{"formula": "rhenium(0001) bonded to rock salt-structured titanium carbide (001)", "xc": "r²SCAN+rVV10", "reversible work per unit area to separate the interface into two free surfaces [J/m2]": 3.80, "adhesion energy Wad (capped at twice the metal's surface energy) [J/m2]": 3.80, "contact angle (CA) [deg]": 79.3, "metal–substrate distance [Å]": 1.64}